DFT results

Cs2Sn2BrCl5 (Cm) by r2SCAN+rVV10 -> average volume per atom 33.1 Å3/atom